DFT results

MnHf4N5 in No. 87 by r2SCAN → net moment 0.0 μB per atom
Sr3P4O13 in P-1 by r2SCAN → mean Bader charge (Sr) 1.72 e, mean Bader charge (P) 3.87 e, mean Bader charge (O) -1.59 e
Tl2CuZnF6 in No. 139 by r2SCAN+U → net moment 0.0 μB per atom
scheelite-type holmium orthovanadate by r2SCAN → bulk over shear modulus 2.43, longitudinal sound speed 6.16 km/s, transverse sound speed 3.17 km/s, mean sound speed 3.55 km/s, Debye temperature 467 K, minimum lattice thermal conductivity 1.4 W/(m K)
TmZnGa in No. 194 by r2SCAN → width of hyperbolic range 0.08 eV, mean interband ε2 from 800 to 2500 nm 37
Nb4BBi2 in No. 87 by r2SCAN → absorption of a small sphere in water (400 to 700 nm) 11 μm²/μm³, absorption of a small sphere in water (700 to 1350 nm) 4.1 μm²/μm³
Hf2CN in No. 166 by r2SCAN → field gradient Vzz (Hf) 1.27 ×10²¹ V/m², field gradient's asymmetry (Hf) 0.00, quadrupole coupling size (Hf) 103 MHz, highest NQR line (Hf) 22.1 MHz, field gradient Vzz (C) 0.18 ×10²¹ V/m², field gradient's asymmetry (C) 0.00
C12H10AgN5O3 in No. 2 by r2SCAN+rVV10 → mean Bader basin volume (Ag) 21.4 Å³, mean Bader basin volume (C) 10.1 Å³, mean Bader basin volume (O) 16.0 Å³, mean Bader basin volume (N) 10.4 Å³, mean Bader basin volume (H) 5.6 Å³
Ca8In2Bi in C2/m by r2SCAN → site moments (In) -0.03 μB
Zn2CrN3 in No. 36 by r2SCAN → magnetisation 0.17 T, spin polarisation at Fermi level 100 %
Ba2Pt7O18 in No. 2 by HSE06 → sizes of the largest moments within atomic spheres (O) 0.54 μB, sizes of the largest moments within atomic spheres (Pt) 0.30 μB
Bi4MgTe7 in No. 164 by r2SCAN+rVV10 → hole mass (in the ab plane) 0.29 m_e, hole mass (along c) 0.75 m_e
V12Au3Al in No. 47 by r2SCAN → elastic constant (C44) 63.0 GPa, elastic constant (C55) 62.9 GPa, elastic constant (C66) 64.0 GPa
Sc2Mn5B4 in Fmmm by r2SCAN → mean Bader charge (Sc) 1.62 e, mean Bader charge (Mn) 0.20 e, mean Bader charge (B) -1.06 e
Ca5Sn4 in No. 12 by r2SCAN → elastic constant (C46) 1.3 GPa
Ni4Pd2O9 in P-3c1 by HSE06 → calculated gap of one spin 3.13 eV